When the 2-electron reduction of aqueous [GeF₂(OH)₃]⁻ to [GeF₂(OH)]⁻ with uptake of 2 H⁺ and loss of 2 H₂O is calculated with PBE0-D3(BJ)/SMD//B3LYP-D4 with 12 explicit outer waters (remark: the method's mean absolute error on like measurements is 0.19 V), the standard reduction potential on the SHE scale is -0.13 V.
We ran r2SCAN-D4/SMD//B3LYP-D4 with no outer waters and a literature proton hydration energy on the aqueous [NiF(H₂O)₅]²⁺/⁺ couple (remark: the same calculation in ωB97M-V/SMD missed its lab check; the method's mean absolute error on like measurements is 0.26 V) and found that its standard reduction potential on the SHE scale is 2.27 V.